With PET-OMAD-S (machine-learned potential), we obtain for a free-standing 2D crystal of Bi1 S4 Sb1 Sn1 an average in-plane Young's modulus of the sheet of 60.43 N/m.

Calculations on delta′-LiAl3 (Pm-3m, no. 221) (+2.25% shear strain between [001] and [110]) with r2SCAN+D3(BJ)-ATM (remark: without LO-TO splitting) yield a highest phonon wavenumber at q = 0 (without LO–TO splitting) of 400 cm-1.